First-principles data

Within DFT-r2SCAN, Mg5PtV12O36 (#2) is found to have an ion-clamped dielectric constant of 5.46, a minimum optical phonon frequency at q = 0 of 68 cm⁻¹ and a wavenumber of the highest vibrational mode at the Brillouin zone center with TO–LO splitting of 992 cm⁻¹.
A dilute solid solution of copper in dicobalt carbide (#58) was studied in DFT-r2SCAN, where its Cu solution enthalpy equals 0.45 eV, its solution enthalpy ΔH_sol of Cu at the solid solubility limit equals 0.45 eV, its Cu impurity relaxation volume Ω_rel equals 1.2 Å³ and its change in heat of solution ΔH_sol on going from the elemental reference to saturation equals 0.00 eV.
ZnBe2SeS2 (Cmc21) was studied in DFT-HSE06, where its formation energy equals -1.03 eV atom⁻¹.
Within DFT-r2SCAN, a (111)-oriented Pd3Se4 surface (#227) is found to have an E_vac − EF of 4.99 eV.
Within r2SCAN+D4, Ra6SbAs2 (#12) is found to have a volumetric mass density of 5.00 g/cm^3.
LiTiTa3N5 (#12) was studied in DFT-r2SCAN, where its K0 equals 285 GPa.
AlGeAsO6 (#149) was studied in r2SCAN+rVV10, where its atomic volume equals 9.0 Å3/atom.
Within DFT-HSE06, NaAlHfO4 (#62) is found to have a magnetization M of 0.00 μB/atom.
Within DFT-r2SCAN, Y24FeSi7 (#6) is found to have a maximum magnetic moment on an individual atom of 2.40 μ_B, a saturation magnetization of 0.11 T and an abs(P(EF)) of 11 %.
ZrCuSiAs-type LaZnAsO was studied in r2SCAN+rVV10, where its elastic shear modulus equals 45 GPa and its Young's modulus equals 113 GPa.
NbAlSb (P4/nmm) was studied in r2SCAN+rVV10, where its elastic shear modulus equals 72 GPa and its Young's modulus equals 182 GPa.
Within r2SCAN+rVV10, a (102)-oriented HgNb7S16 surface (#13) is found to have an E_vac − EF of 5.92 eV.
Within DFT-r2SCAN, GaTi21O11 (#160) is found to have a magnetization M of 0.00 μB/atom.
Within DFT-r2SCAN, Mg3Mn2Te5 (Imm2) is found to have an elastic shear modulus of 13 GPa and a Young's modulus of 35 GPa.
Within r2SCAN+rVV10, cesium hexaiodostannate double perovskite is found to have a volumetric mass density of 4.86 g/cm^3, an energy above the lowest-energy combination of other phases of -34 meV/atom and a cohesive energy Ec of 2.61 eV atom⁻¹.
SrRhGe3 (#65) was studied in DFT-r2SCAN, where its K0 equals 82 GPa.